Simulation summary

According to r2SCAN+rVV10, a free-standing brookite TiO2(100) slab with 6 cation layers (Miller indices referred to a 9.2 × 5.4 × 5.1 Å cell, clean surface) (remark: not checked against measurements) has a surface excess stress parallel to the cell edge of length 5.12 Å (positive values indicate tension) of -4.38 N/m, a diagonal component of the surface stress tensor perpendicular to the 5.12 Å lattice vector (tension taken as positive) of -1.26 N/m and an absolute off-diagonal component of the surface stress tensor, with one axis along the 5.12 Å cell edge of 0.00 N/m. According to r2SCAN+rVV10, a substrate-free alpha-Al2O3 film (R-3c corundum) with (11-20) orientation and 6 layers of cations (hkl in the 4.8 × 4.8 × 13.0 Å cell setting, 2 NH3/36 Å² adsorbed on each face) (remark: not checked against measurements) has a surface excess stress parallel to the cell edge of length 5.12 Å (positive values indicate tension) of -0.54 N/m, a diagonal component of the surface stress tensor perpendicular to the 5.12 Å lattice vector (tension taken as positive) of 0.77 N/m and an absolute off-diagonal component of the surface stress tensor, with one axis along the 5.12 Å cell edge of 1.49 N/m. According to r2SCAN+rVV10, a free-standing HfO2 slab (parent phase: tetragonal P42/nmc, orientation: (001), cation layers: 6) (clean surfaces, biaxial strain ε = +1.5%, indices of the 3.6 × 3.6 × 5.2 Å bulk cell) (remark: not checked against measurements; it may have no barrier to the lower form; only metastable) has a surface excess stress parallel to the cell edge of length 5.12 Å (positive values indicate tension) of -2.79 N/m, a diagonal component of the surface stress tensor perpendicular to the 5.12 Å lattice vector (tension taken as positive) of -2.77 N/m and an absolute off-diagonal component of the surface stress tensor, with one axis along the 5.12 Å cell edge of 3.02 N/m.